Calculated properties

Q: What does BEEF-vdW give for Sn<sub>4</sub>PtIrCaSr [Amm2]?
A: The formation energy is -0.61 eV/atom.

Task: estimate the HSE result for Ba2HgO3 [C2/c].
Answer: formation energy -1.86 eV/atom

Task: estimate the r2SCAN+D3(BJ) result for Cd<sub>2</sub>OS [Cm].
Answer: formation energy -0.98 eV/atom

Q: What does PET-MAD-S 1.6 (machine-learned potential) give for Sn<sub>2</sub>Te<sub>5</sub> [C2/m]?
A: The formation energy is -0.10 eV/atom.